Computed values

Compound & Space group & System & Functional & Remark & Result \\
\hline
rock-salt cadmium selenide & - & - & DFT (PBEsol) & doubtful & DOS within ~0.2 eV of E_F 0.195 states/eV per atom \\
δ-tungsten mononitride(11-20) surface & - & 11.4 Å thick film & DFT (LDA) & - & DOS within ~0.2 eV of E_F 0.521 states/eV per atom \\
CdI2-type platinum diselenide & - & nanosheet, 5-layer-thick film & DFT (LDA) & - & DOS within ~0.2 eV of E_F 0.222 states/eV per atom \\
BaSi2 (barium disilicide) & No. 191 & (11-20) facet, 12.3 Å thick film & DFT (PBEsol) & - & DOS within ~0.2 eV of E_F 0.380 states/eV per atom \\
MnP-type palladium monogermanide & No. 62 & - & DFT (PBEsol) & - & DOS within ~0.2 eV of E_F 0.279 states/eV per atom \\
TiVO4 & Cmmm & - & DFT (PBEsol) & - & DOS within ~0.2 eV of E_F 0.461 states/eV per atom; spin polarization near the Fermi level 97.40 %; largest atomic spin magnetic moment 0.735 μ_B \\
rock-salt TaC & Fm-3m & (110) surface, 6.3 Å film & RPBE & - & DOS within ~0.2 eV of E_F 0.393 states/eV per atom \\
rhombohedral bismuth & - & - & DFT (PBE) & doubtful: the k-mesh, or the interpolation on it, may be too coarse & DOS within ~0.2 eV of E_F 0.055 states/eV per atom \\
Ni2GeSi(010) surface & No. 26 & 11.5 Å thick film & DFT (PBEsol) & - & DOS within ~0.2 eV of E_F 0.530 states/eV per atom \\
NbSSe & No. 164 & nanosheet, 4-layer-thick film & DFT (LDA) & - & DOS within ~0.2 eV of E_F 0.871 states/eV per atom \\
TaTiC2 & P4/mmm & - & DFT (r2SCAN) & - & DOS within ~0.2 eV of E_F 0.283 states/eV per atom; average v_F 7.246 10⁵ m/s \\
L21 ScAu2In(110) surface & - & 9.5 Å thick film & WC & - & DOS within ~0.2 eV of E_F 0.609 states/eV per atom \\
Ti2Pd3 & No. 63 & - & DFT (r2SCAN) & - & DOS within ~0.2 eV of E_F 0.719 states/eV per atom \\
PtCuAl & Ima2 & (010) surface, 6.5 Å film & RPBE & - & DOS within ~0.2 eV of E_F 0.395 states/eV per atom \\
PdNb2S6 & No. 12 & - & r2SCAN+rVV10 & - & DOS within ~0.2 eV of E_F 0.134 states/eV per atom \\
PtCu6 & C2/m & - & DFT (PBE) & - & DOS within ~0.2 eV of E_F 0.327 states/eV per atom \\